DFT results

Crystal; Symmetry; System; Method; Remark; Result
zinc cadmium selenide (Zn3CdSe4); Amm2, no. 38; -; HSE06; -; "mass per unit volume 5.017 g/cm^3; average nearest-neighbor distance ⟨d_NN⟩ 2.482 angstrom; unit-cell edge length a 4.115 angstrom; b 9.891 angstrom; cell parameter along the c axis 10.16 angstrom; mean Cd–neighbor distance (4 nearest neighbors) 2.626 angstrom"
Mg3Zn3S5Se; P3m1; -; HSE06; -; calculated VBM–CBM gap 3.04 eV
yttrium indium gallium nitride (Y2In2GaN5); R-3m, no. 166; -; PET-OMAD-S (machine-learned potential); without LO-TO splitting; maximum zone-center phonon frequency (no LO-TO splitting) 570 cm-1
sodium lithium actinium phosphide (NaLi2AcP2); P-3m1, no. 164; -4.5% biaxial strain in the (0001) plane; r²SCAN; -; "unit-cell edge length a 4.208 angstrom; cell parameter along the c axis 7.443 angstrom; mass per unit volume 4.739 g/cm^3; average nearest-neighbor distance ⟨d_NN⟩ 2.643 angstrom; shortest P nearest-neighbour distance 2.516 angstrom; longest center-to-vertex distance in the P coordination polyhedron 3.118 angstrom"
zinc yttrium selenide (ZnY4Se7); Cm, no. 8; -; GW (G0W0@PBEsol); -; calculated smallest direct gap 1.864 eV
zirconium nickel silicide (ZrNi2Si2); I4/mmm, no. 139; -1.2% biaxial strain in the (001) plane; TM; -; "density of states within about 0.2 eV of the Fermi energy 0.640 states/eV per atom; strain energy E_s 3.299 meV/atom; average in-plane normal stress (+ tensile, − compressive) -3.054 GPa"
TiCrN2; P4/mmm; -; MACE-MPA-0 (machine-learned potential); -; volume per atom 8.8 Å^3/atom
Ra4As3PH4; R3m, no. 160; -; r²SCAN; -; heat of formation -0.82 eV atom⁻¹
Hg3S2Se; P63mc, no. 186; -; PBEsol; -; compression modulus 56 GPa
Bi2Si2O7; C2/m, no. 12; -; PBEsol+D3; doubtful: it includes the strain energy of another functional's geometry; heat of formation -2.13 eV atom⁻¹
manganese mercury telluride (Mn3HgTe4); P1, no. 1; +3% uniaxial strain along [010], other dimensions held; HSE06; -; calculated VBM–CBM gap 1.83 eV
AgCuSe4O10; P-1, no. 2; -; MACE-MPA-0+D3(BJ) (machine-learned potential); -; lowest q = 0 optical phonon frequency ν_opt (minus sign if imaginary) 44.36 cm-1
CoPt4Ni intermetallic; P4/mmm, no. 123; +2.25% uniaxial strain along [100], other dimensions held; LDA; -; "density of states within about 0.2 eV of the Fermi energy 1.419 states/eV per atom; degree of spin polarisation around E_F -34.81 %; maximum atom-resolved spin moment 1.889 Bohr magnetons"
Zn4MgS3Se2; R3m, no. 160; -; GW (G0W0@r2SCAN); -; calculated smallest direct gap 3.003 eV
Zn2Mg2S2SeTe; Pm, no. 6; -; r²SCAN; -; "average electronic part of the relative permittivity 5.157; isotropically averaged refractive index n(λ → ∞) 2.271"
Cu2GaBS4; I-42m; -; MACE-MPA-0 (machine-learned potential); -; lowest q = 0 optical phonon frequency ν_opt (minus sign if imaginary) 87.06 cm-1
cesium rubidium lithium fluoride (CsRbLi4F6); Cmmm, no. 65; -; r²SCAN; without LO-TO splitting; maximum zone-center phonon frequency (no LO-TO splitting) 453 cm-1
ruthenium palladium silicide (Ru2PdSi2); P4/mbm, no. 127; -; r²SCAN; -; density of states within about 0.2 eV of the Fermi energy 0.541 states/eV per atom
beryllium mercury telluride (BeHg4Te5); I-4, no. 82; -; mBJ; -; directional harmonic mean hole mass ⟨1/m_h*⟩⁻¹ 0.148 m0
cesium sodium lithium telluride (CsNaLi2Te2); P4mm, no. 99; -; PBEsol; -; compression modulus 16 GPa
ScMgNS; P4/mmm, no. 123; -; PBEsol+D3(BJ)-ATM; -; highest phonon frequency at q = 0 for the cell used in the calculation 523.3 cm-1
TaRh2Ni intermetallic; P4/mmm, no. 123; -; OFR2; -; "density of states within about 0.2 eV of the Fermi energy 0.846 states/eV per atom; mean Fermi velocity ⟨v_F⟩ 2.712 10⁵ m/s"
Al3B3As4Sb2; P3m1, no. 156; +1.5% biaxial strain in the (0001) plane; r2SCAN+SOC; -; volume per atom 20.5 Å^3/atom
Li4Cs2Br5Cl; I-42m, no. 121; -; HSE06; -; "mass per unit volume 3.420 g/cm^3; average nearest-neighbor distance ⟨d_NN⟩ 2.687 angstrom; unit-cell edge length a 6.010 angstrom; cell parameter along the c axis 19.59 angstrom; mean Br–neighbor distance (2 nearest neighbors) 2.581 angstrom; mean Cl–neighbor distance (2 nearest neighbors) 2.401 angstrom"